Computed values

Hg4SiO4 (I41/a, tetragonal) by r2SCAN -> ρ 8.31 g/cm3, decomposition energy ΔE_d (compound minus competing phases) 84 meV atom⁻¹, cohesive energy 3.12 eV atom⁻¹
Tm2OsIr3B4 (C2, monoclinic) by PBE -> E_form -0.67 eV atom⁻¹
KMnO2 (C2/m, monoclinic) by r2SCAN+U+rVV10 -> ρ 4.09 g/cm3, decomposition energy ΔE_d (compound minus competing phases) 10 meV atom⁻¹
Rb3Mg2PbBi3 (Pmmn) by r2SCAN+rVV10 -> net magnetic moment μ 0.00 μ_B/atom
Mn4FeCo2Pt (P4/nmm, tetragonal) by r2SCAN -> ρ 9.28 g/cm3, decomposition energy ΔE_d (compound minus competing phases) 51 meV atom⁻¹, cohesive energy 4.39 eV atom⁻¹, electronic DOS g(E_F) 0.34 per eV per atom
Ca2BrClF2 (P4mm, tetragonal) by vdW-DF-cx -> V/N 18.1 Å^3/atom
Rb2SbBrCl4 (P1, triclinic) by G0W0 with the Bethe-Salpeter equation (from r2SCAN) -> lowest direct exciton energy (G0W0+BSE) 4.41 eV, calculated binding energy of the exciton associated with the optical gap 1.35 eV
LiIrPb (Pnma) by r2SCAN -> ρ 11.93 g/cm3, decomposition energy ΔE_d (compound minus competing phases) 159 meV atom⁻¹, cohesive energy 3.91 eV atom⁻¹, electronic DOS g(E_F) 0.54 per eV per atom
Rb4GeSe4 (P42/nmc) by PBE -> net magnetic moment μ 0.00 μ_B/atom
KMnCrF6 (F-43m, cubic) by r2SCAN+U fit to orders, Monte Carlo -> Curie point from a fit to magnetic orderings 71 K
CuSi2P3 (Imm2, orthorhombic) by HSE06 -> calculated E_gap 0.29 eV
La2MgZrO6 (P21/c) by PBE -> V/N 13.5 Å^3/atom
BaRuOsO6 (P2/m, monoclinic) by r2SCAN -> largest atomic magnetic moment 1.21 μ_B, saturation magnetic polarisation J_s 0.34 T
GdCrBeB6 (Imm2, orthorhombic) by PBE -> E_form -0.41 eV atom⁻¹
Sr2Sn(OH)8 (P21/c) by r2SCAN+rVV10 -> calculated E_g^dir 4.65 eV
Na2TiS3 (C2/m, monoclinic) by r2SCAN+rVV10 -> calculated E_g^dir 1.51 eV
KTh2Se6 (Immm, orthorhombic) by HSE06 -> calculated E_gap 0.00 eV
half-Heusler LiMgBi (F-43m) by HSE06, on r2SCAN+rVV10's cells -> HSE06 energy gap variation ΔE_g upon 1% in-plane stretching -109 meV
ReF4 (C2/m) by r2SCAN -> largest atomic magnetic moment 1.25 μ_B, saturation magnetic polarisation J_s 0.00 T, energetic preference for ferromagnetism over the lowest-lying alternative ordering -120 meV per magnetic atom
LaMnAsH (P4/nmm, tetragonal) by r2SCAN -> E_form -0.95 eV atom⁻¹
trimanganese tetraoxide (Mn3O4) (Pbam, orthorhombic) by r2SCAN+U -> E_form -1.98 eV atom⁻¹ [measured: Mn3O4 (I41/amd): formation enthalpy -1387.8 kJ/mol (298 K)]
Mn7O8 (Fm-3m) by r2SCAN -> net magnetic moment μ 0.20 μ_B/atom
Ta2B2Sb (P4/mbm, tetragonal) by PBE -> V/N 13.4 Å^3/atom
Th3C (Immm, orthorhombic) by r2SCAN -> incompressibility 58 GPa
Ag2VO4 (C2/m) by r2SCAN+U -> net magnetic moment μ 0.00 μ_B/atom
Sr2HoBiO6 (P21/c) by PBE -> ρ 7.06 g/cm3, decomposition energy ΔE_d (compound minus competing phases) -49 meV atom⁻¹
KTiAs (P4/nmm) by r2SCAN+rVV10 -> V/N 24.9 Å^3/atom
barium fluoride (BaF2) (P4/nmm, tetragonal), compare: structure by PBE against the same structure -> PBE energy above the lower-lying structure in the trial's report 76 meV atom⁻¹
TiCl2F (P42/mmc, tetragonal) by r2SCAN+rVV10 -> largest altermagnetic band splitting 0.30 eV, average AM spin splitting 0.096 eV, energy by which the lowest altermagnetic ordering is favored over its best non-AM competitor 0.1 meV per magnetic atom
EuHfZr2N4 (R-3m) by r2SCAN -> E_form -1.83 eV atom⁻¹
MgH6F8 (P-3, trigonal) by r2SCAN+rVV10 -> calculated E_gap 8.64 eV
Sb2OS2 (Pnma) by r2SCAN+D4 -> E_form -0.63 eV atom⁻¹